* α-GeTe (space group R3m), (11-20) surface, 10.4 Å film: rSCAN (remark: doubtful: it includes the strain energy of another functional's geometry) E_surf 0.29 J/m^2
* NaH (space group I4/mmm), neutral O interstitial, under +1% of biaxial strain in the (001) plane, 32-atom cell, H-rich: LDA (remark: doubtful: it includes the strain energy of another functional's geometry) defect formation enthalpy ΔH_f -4.02 eV